Compound & System & Method & Remark & Result \\
\hline
Ru (0001), bare & reaction CoCp2 → Co(C5H5)* + C5H5* (CoCp2 = bis(cyclopentadienyl)cobalt) at a full inhibitor layer of bis(dimethylamino)dimethylsilane (bound by SiMe2(NMe2)2 → SiC6H17N2* + ½ H2; 1.9 per nm²), 1.57 nm² cell & rev-vdW-DF2//r²SCAN+rVV10 & not checked against measurements; the inhibitors move aside, over an unknown barrier & reaction energy (from the separated reactants to the adsorbed products) 0.39 eV \\
amorphous HfO2 with 6.7 OH per nm² & reaction acetone → C3H5O* + H* (as an enolate), 1.19 nm² cell & rev-vdW-DF2//r²SCAN+rVV10 & not checked against measurements; one patch of a glass that a learned potential made & reaction energy (from the separated reactants to the adsorbed products, with the surface annealed) -0.37 eV \\
amorphous SiO$_2$ surface with an OH density of 4.1 nm⁻² & reaction O-H* + MoCl5 → O-MoCl4* + HCl at a full inhibitor layer of benzoic acid (bound by PhCOOH + OH* → C7H5O2* + H2O; 3.4 per nm²), 1.45 nm² cell & optB88-vdW//r²SCAN+rVV10 & not checked against measurements; one patch of a glass that a learned potential made; the slab has a lower form & reaction energy (from the separated reactants to the adsorbed products) 0.21 eV; reaction energy (from the separated reactants to the separated products) 0.70 eV \\
Cu (111), bare & reaction Ir(MeCp)(chd) → Ir(chd)* + MeCp* (Ir(MeCp)(chd) = (1,3-cyclohexadiene)(methylcyclopentadienyl)iridium), 0.88 nm² cell & rev-vdW-DF2//r²SCAN+rVV10 & not checked against measurements & reaction energy (from the separated reactants to the adsorbed products, with the surface annealed) -0.97 eV \\
W (110), bare & reaction MoF6 → MoF5* + F* at a full inhibitor layer of aniline (bound by aniline → C6H6N* + ½ H2; 2.7 per nm²), 1.48 nm² cell & optB88-vdW//r²SCAN+rVV10 & not checked against measurements & reaction energy (from the separated reactants to the adsorbed products) -2.20 eV \\
clean (100)-oriented TiN surface & reaction [C7H8N]* + MoCl5 → Cl* + [C7H8N]MoCl4* at a full inhibitor layer of p-toluidine (bound by toluidine → C7H8N* + ½ H2; 5.6 per nm²), less one molecule per cell,, 1.78 nm² cell & optB88-vdW//r²SCAN+rVV10 & not checked against measurements; in the adsorbed product the ligand only bridges to the surface & reaction energy (from the separated reactants to the adsorbed products) -0.61 eV \\
NH$_2$/H-terminated Si(100)-(2×1) (one of each per dimer, all NH$_2$ on the same side of the dimer row) & reaction Si-H* + MoCl5 → Si-Cl* + MoHCl4 at a full inhibitor layer of butanethiol (bound by BuSH + NH2* → C4H9S* + NH3; 3.4 per nm²), less one molecule per cell,, 1.18 nm² cell & rev-vdW-DF2//r²SCAN+rVV10 & not checked against measurements & reaction energy (from the separated reactants to the adsorbed products) -0.80 eV; reaction energy (from the separated reactants to the separated products) -0.14 eV \\